Computed values

At the vdW-DF3-opt2 level, AlPTe3Se (space group No. 1) shows a mean atomic volume of 30.5 Å³/atom.